We ran PET-MAD-S 1.6 (machine-learned potential) on Hf6ZrTiRh4 (I4mm) and found that its E_form is -0.62 eV atom⁻¹.

We ran SevenNet-0+D3(BJ) (machine-learned potential) on ScZr2NbO8 (I-4) and found that its E_form is -3.23 eV atom⁻¹.

We ran DFT (LDA) on IrRhCdGa (F-43m) and found that its E_form is -0.22 eV atom⁻¹.

We ran DFT (LDA) on Sr4RuN4 (C2/c) (remark: doubtful: it includes the strain energy of another functional's geometry) and found that its E_form is -0.73 eV atom⁻¹.

When SrLaPt2Ga2 (P-3m1) is calculated with SOGGA, the E_form is -0.84 eV atom⁻¹.

We ran vdW-DF-C09 on SrZr2Pt2 (I4/mmm) (remark: doubtful: it includes the strain energy of another functional's geometry) and found that its E_form is -0.81 eV atom⁻¹.

We ran r²SCAN+D3(BJ) on BaZnAg2Ga (I4mm) and found that its E_form is -0.24 eV atom⁻¹.

We ran r²SCAN+D4 on MgCd4Te5 (I-4m2) (remark: doubtful: it includes the strain energy of another functional's geometry) and found that its E_form is -0.64 eV atom⁻¹.

When Ga3In2As4Sb (Imm2) is calculated with DFT (LDA) (remark: doubtful: it includes the strain energy of another functional's geometry), the E_form is -0.20 eV atom⁻¹.

We ran r²SCAN+D3(BJ) on K2PCl5 (I4mm) and found that its E_form is -1.52 eV atom⁻¹.

When TaVCo6 (Cmmm) is calculated with SevenNet-0 (machine-learned potential), the E_form is -0.17 eV atom⁻¹.

We ran DFT-HSE06 on Hf2MoN3 (Immm) and found that its E_form is -1.27 eV atom⁻¹.

We ran revTPSS on Cu3TaS4 (P-43m) and found that its E_form is -0.38 eV atom⁻¹.

We ran BEEF-vdW on Cd4HgTe5 (R3m) and found that its E_form is -0.37 eV atom⁻¹.

When Nb4CN3 (P-3m1) is calculated with PET-OMat-S (machine-learned potential), the E_form is -0.93 eV atom⁻¹.

We ran DFT-r2SCAN on HgBiOTe (C2) and found that its E_form is -0.59 eV atom⁻¹.